Ge3Ga3Sb3SeS2 (P31m, trigonal), uniaxial strain ε = -2% along [11-20] | rVV10 | minimum optical phonon frequency ω_min at the Γ point (imaginary modes negative) 50.75 1/cm
Sc2RuNi (P4/mmm, tetragonal), at p = 10 GPa | HSE06 | minimum optical phonon frequency ω_min at the Γ point (imaginary modes negative) 158.8 1/cm
Pb2HgSeTe2 (P1) | MACE-MPA-0 (machine-learned potential) | minimum optical phonon frequency ω_min at the Γ point (imaginary modes negative) 24.50 1/cm
LaRuCuB2 (I-4m2) | HSE06 | minimum optical phonon frequency ω_min at the Γ point (imaginary modes negative) 94.07 1/cm